Calculated properties

formula & space group & method & result \\
\hline
AlBr3 & P21/c & r2SCAN+rVV10 shifted to the HSE06 gap & refractive index at long wavelengths 1.79; electronic permittivity 3.19; refractive index at 589 nm 1.82; birefringence at long wavelengths 0.042; birefringence at 589 nm 0.045; Abbe number 35 \\
Dy$_4$Ba$_3$O$_9$ & R32 & r²SCAN & mean Bader basin volume (Ba) 25.5 Å³; mean Bader basin volume (Dy) 13.8 Å³; mean Bader basin volume (O) 15.6 Å³ \\
ZnRhMgSr & R3m & r²SCAN & field gradient Vzz (Sr) -6.22 ×10²¹ V/m²; field gradient's asymmetry (Sr) 0.00; quadrupole coupling size (Sr) 45.9 MHz; highest NQR line (Sr) 7.65 MHz; field gradient Vzz (Mg) 1.95 ×10²¹ V/m²; field gradient's asymmetry (Mg) 0.00 \\
NbCo4Al5 & P4/mmm & r²SCAN & mean Bader basin volume (Nb) 18.0 Å³; mean Bader basin volume (Co) 18.4 Å³; mean Bader basin volume (Al) 6.5 Å³ \\
C$_{28}$H$_{40}$O$_2$ & P$\bar{1}$ & r2SCAN+rVV10 & nearest neighbours (C–H) 1.08 Å; nearest neighbours (C–O) 1.23 Å; nearest neighbours (C–C) 1.36 Å \\
Ge$_2$ON$_2$ & Cc & r²SCAN & nearest neighbours (Ge–O) 1.77 Å; nearest neighbours (Ge–N) 1.82 Å \\
AlAu$_2$EuSi & P4/nmm & r²SCAN & volume 20 Å³/atom \\
V$_5$NiS$_8$ & F$\bar{4}$3m & r2SCAN + SOC & spin magnetisation 0.43 T \\